{"compound": "amorphous indium gallium zinc oxide with an atomic ratio of In:Ga:Zn = 1:3:6", "system": "Zn atom (with a share of the trapped electrons; neighbours O at 1.96, 2.07 and 2.26 Å; nearest metal Zn at 2.45 Å; 1.64 Å from the defect) at an O vacancy (charge 0; the missing O was bonded to 4 Zn; nearest metals Zn at 1.6 Å, Zn at 1.8 Å, Zn at 1.8 Å, Zn at 2.9 Å and Zn at 3.1 Å)", "method": "HSE06 ΔSCF on r²SCAN geometries", "remark": "not checked against measurements; a learned potential made the glass", "Zn 2p chemical shift in binding energy, referenced to the average of all Zn sites in the defect-free film [eV]": 0.40}
{"compound": "amorphous Ga-Zn-O with Ga:Zn = 1:2", "system": "metal with a share of the trapped electrons at interstitial H (charge -1; with two electrons trapped on metals)", "method": "HSE06 ΔSCF on r²SCAN geometries", "remark": "not checked against measurements; a learned potential made the glass; without the cell's charged background, about 0.2 eV higher per unit of positive charge; some sites may ionize in a larger cell; most sites include a lasting rearrangement of the glass; most sites are probably less stable than at charge +1", "ΔE_B(Zn 2p) relative to the Zn average in the defect-free film (mean of 38 sites where the atom is Zn) [eV]": -0.26, "lower end of the range of Zn 2p binding-energy shifts ΔE_b at 38 Zn sites (zero at the Zn mean of the film without defects) [eV]": -0.84, "Zn 2p core-level binding energy shift relative to the Zn average in the defect-free film (maximum over 38 sites where the atom is Zn) [eV]": 0.52, "mean Zn 2p core-level binding-energy shift over the 7 sites bonded to 2 O (relative to the Zn mean in the defect-free film) [eV]": 0.17, "mean Zn 2p core-level binding-energy shift over the 30 sites bonded to 3 O (relative to the Zn mean in the defect-free film) [eV]": -0.35}
{"compound": "amorphous In3GaZn2O8 capped with amorphous Al2O3", "system": "Zn atom (bonded to 4 O at 1.90 to 2.12 Å; 4.5 Å from the defect's centre; 3.6 Å into the amorphous In3GaZn2O8 from the interface) at an O vacancy (charge 0; 1.1 Å into the amorphous In3GaZn2O8 from the interface) in a stack", "method": "HSE06 ΔSCF", "remark": "atoms' shifts narrowly missed their lab check; one small model of the interface; includes a wider rearrangement of the stack; atoms move off their sites", "Zn 2p core-level shift (CLS) referenced to the same atom in the defect-free cell [eV]": -0.09}
{"compound": "amorphous In-Zn-O with In:Zn = 2:1", "system": "Zn atom (neighbours O at 1.94, 1.95 and 1.99 Å; H at 1.80 Å; nearest metal Zn at 2.92 Å; 1.8 Å from the defect) at an O vacancy holding one H (charge -1; as H on metal; the missing O was bonded to 2 In and 2 Zn; nearest metals Zn at 1.8 Å, In at 1.8 Å, Zn at 2.3 Å, In at 2.3 Å and Zn at 3.3 Å)", "method": "LAK ΔSCF on r²SCAN geometries", "remark": "not checked against measurements; a learned potential made the glass; the structure isn't a minimum in HSE06; it may ionize in a larger cell; metals trap two of the electrons, and in HSE06 such forms are almost never as stable as charge +1; without the cell's charged background, about 0.2 eV higher per unit of positive charge", "Zn 2p chemical shift in binding energy, referenced to the average of all Zn sites in the defect-free film [eV]": 0.09}